Simulation summary

* MnGeO4 (P2_1/c, monoclinic): r2SCAN meta-GGA density 5.71 g/cm³, energy above competing phases 6 meV/atom, cohesive energy 4.99 eV/atom
* K3Fe2O4 (Fdd2, orthorhombic): r2SCAN+U density 3.39 g/cm³, energy above competing phases 36 meV/atom
* Ba2AgP (Fm-3m, cubic): r2SCAN+rVV10 density 5.62 g/cm³, energy above competing phases 97 meV/atom, cohesive energy 3.57 eV/atom
* PbGa2Al3TaO11 (P63mc): r2SCAN meta-GGA density 6.86 g/cm³, energy above competing phases 13 meV/atom, cohesive energy 5.97 eV/atom
* As2Te2Se (P2_1/c, monoclinic): r2SCAN+rVV10 density 5.50 g/cm³, energy above competing phases 31 meV/atom, cohesive energy 2.79 eV/atom
* Tl2TaNb2S6 (R32, rhombohedral): r2SCAN+rVV10 density 6.79 g/cm³, energy above competing phases -1 meV/atom, cohesive energy 5.24 eV/atom, states at Fermi level 0.26 per eV per atom
* AlCr(BO3)2 (R-3, rhombohedral): r2SCAN+U density 3.94 g/cm³, energy above competing phases 0 meV/atom
* Cu2TaNbO6 (C2): r2SCAN+U density 5.43 g/cm³, energy above competing phases 77 meV/atom
* RhVO4 (P2_1, monoclinic), no spin: r2SCAN+U density 6.04 g/cm³
* MgZr2N3 (Immm, orthorhombic): r2SCAN+rVV10 density 5.98 g/cm³, energy above competing phases 19 meV/atom, cohesive energy 6.49 eV/atom, states at Fermi level 0.20 per eV per atom
* ordered Ge0.5Si0.5 (P6_3mc, hexagonal): r2SCAN meta-GGA density 3.93 g/cm³, energy above competing phases 19 meV/atom, cohesive energy 4.25 eV/atom
* RbIrNbO6 (Cm, monoclinic): r2SCAN meta-GGA density 5.63 g/cm³, energy above competing phases 23 meV/atom, cohesive energy 5.30 eV/atom
* Mg2CuAgSb2 (I-4c2, tetragonal): r2SCAN+rVV10 density 6.20 g/cm³, cohesive energy 3.01 eV/atom
* Pt6SbAsTe2 (R3m, rhombohedral): r2SCAN meta-GGA density 13.11 g/cm³, energy above competing phases 51 meV/atom, cohesive energy 4.70 eV/atom, states at Fermi level 0.36 per eV per atom
* MgTaN2 (R-3m, rhombohedral): r2SCAN meta-GGA density 9.34 g/cm³, energy above competing phases 95 meV/atom, cohesive energy 6.08 eV/atom, states at Fermi level 0.25 per eV per atom
* SrIn2AsP (P-3m1): r2SCAN+rVV10 density 5.19 g/cm³, energy above competing phases 5 meV/atom, cohesive energy 3.55 eV/atom